Simulation summary

Calculations on an extra Al atom in amorphous Si4O5N2 (charge +1, mean over cells' lowest sites) with r²SCAN (remark: this method missed its lab check; a learned potential made the glass) yield a first-neighbour distance of the Al atom of 1.77 Å.

Calculations on an interstitial Al in PSG, P/Si = 0.125 (charge state +2, averaged over the lowest-energy site in each cell) with r²SCAN (remark: this method missed its lab check; the glass is a bond-switching model; charge or spin leaves the guest in some cells) yield a first-neighbour distance of the Al atom of 1.73 Å.

Calculations on Al substituting for Ga at an undissociated basal screw dislocation in gallium nitride (P63mc, hexagonal) (Burgers vector 1/3⟨11-20⟩, line along ⟨11-20⟩, core structure: shuffle set, in the middle of a six-membered ring, one defect per 12.7 Å of line) with r²SCAN yield a shortest interatomic distance to Al at the core in charge state 0 of 1.87 Å, a Löwdin atomic charge of Al at the dislocation core (defect charge state 0) of 1.10 e, a distance of the lowest-energy site from the dislocation core centre, charge state 0 of 4.0 Å and an excess Voronoi volume, in the undecorated dislocation core, of the lowest-energy site for defect charge 0 of 0.1 %.

With r²SCAN, we obtain for an extra Al atom in amorphous SiOₓ with x = 1.5 (charge +1, mean over cells' lowest sites) (remark: this method missed its lab check; the glass is a bond-switching model) a first-neighbour distance of the Al atom of 1.69 Å.

With GGA-PBEsol, we obtain for W-site Al impurity at the screw dislocation (b = 1/2⟨111⟩) in tungsten (Im-3m, cubic) (Burgers vector b = 1/2⟨111⟩, ξ = ⟨111⟩, linear defect density of 1 per 8.2 Å) a nearest-neighbor distance of Al in the bulk of 2.75 Å and a Löwdin charge of Al in the bulk of -0.57 e.

With r²SCAN, we obtain for an extra Al atom in fluorosilicate glass (SiOF) with 7% F (charge 0, mean over cells' lowest sites) (remark: this method missed its lab check; the glass is a bond-switching model) a first-neighbour distance of the Al atom of 1.68 Å.

Calculations on Al dopant on the Si sublattice at the C core of the 30° Shockley partial on the basal plane in silicon carbide (P63mc, hexagonal) (4H polytype, Burgers vector 1/3⟨1-100⟩, line along ⟨11-20⟩, glide plane (0001), core structure: glide set, with its core atoms paired along the line, one defect per 12.3 Å of line) with r²SCAN yield a dNN(Al), bulk, q = -1 of 1.97 Å and a net charge on the aluminum atom from Löwdin population analysis, for the bulk defect with total charge -1 of 0.83 e.

Calculations on a single Al impurity in porous organosilicate glass (SiCOH) with methyl groups numbering two-thirds of the Si atoms (charge state +2, averaged over the lowest-energy site in each cell) with r²SCAN (remark: this method missed its lab check; the glass is a bond-switching model) yield a first-neighbour distance of the Al atom of 1.92 Å.

With r²SCAN, we obtain for a single interstitial Al atom in a-AlN (charge state +3, averaged over the lowest-energy site in each cell) (remark: this method missed its lab check; a learned potential made the glass) a first-neighbour distance of the Al atom of 1.85 Å.

With r²SCAN, we obtain for substitutional Al on the Si site at the 30° Shockley partial dislocation in silicon (Fd-3m, cubic) (Burgers vector 1/6⟨112⟩, line along ⟨110⟩, glide plane (111), core structure: glide set, with its core atoms paired along the line, one defect per 15.4 Å of line) a shortest interatomic distance to Al at the core in charge state -1 of 2.4 Å, a Löwdin atomic charge of Al at the dislocation core (defect charge state -1) of 0.05 e, a distance of the lowest-energy site from the dislocation core centre, charge state -1 of 3.3 Å and an excess Voronoi volume, in the undecorated dislocation core, of the lowest-energy site for defect charge -1 of 5.3 %.

Calculations on Al on Ru's site at the basal ⟨a⟩ edge dislocation in Ru (P63/mmc) (Burgers vector 1/3⟨11-20⟩, line along ⟨1-100⟩, glide plane (0001), one defect per 9.3 Å of line) with GGA-PBEsol yield a nearest-neighbor distance of Al in the bulk of 2.66 Å and a Löwdin charge of Al in the bulk of -0.50 e.

Calculations on a single interstitial Al atom in a-Na2Si2O5 (charge state +1, averaged over the lowest-energy site in each cell) with r²SCAN (remark: this method missed its lab check; a learned potential made the glass; charge or spin leaves the guest in some cells) yield a first-neighbour distance of the Al atom of 1.79 Å.

With r²SCAN, we obtain for a single Al atom inserted into an amorphous SiN:H network with 20 at.% H (charge state +2, averaged over the lowest-energy site in each cell) (remark: this method missed its lab check; the glass is a bond-switching model; charge or spin leaves the guest in some cells; the guest binds to a flaw of the glass in some cells) a first-neighbour distance of the Al atom of 1.80 Å.